Calculated properties

Compound  System  Theory  Remark  Result
the gas-phase dissociative electron attachment e⁻ + Sc(MeCp)2 → Sc(MeCp) + MeCp⁻  -  r2SCAN-D4//ωB97X-D3(BJ)  not checked against measurements  minimum energy thermochemically required for the reaction at 0 K 2.73 eV
Ir interstitial in a-Si3N4  charge +2, Fermi level at mid-gap, mean over cells' lowest sites  DD-PBE0 on r2SCAN geometries  not checked against measurements; a learned potential made the glass; the guest binds to a flaw of the glass in some cells  E_sol (ref. free Ir atom) -2.56 eV